Simulation summary

| Crystal | Symmetry | System | Functional | Remark | Result | lab value |
|---|---|---|---|---|---|---|
| PtSnS₄ | - | two-dimensional crystal, +3% uniaxial strain along a shortest lattice vector | r2SCAN meta-GGA | doubtful | directionally averaged hole effective mass (harmonic mean) 0.514 m_e | - |
| goethite (HFeO₂) | #62 | - | DFT (PBE) | - | directionally averaged hole effective mass (harmonic mean) 1.427 m_e; largest atomic spin magnetic moment 3.398 Bohr magnetons | ordered moment 4 μB (α (goethite), for Fe) |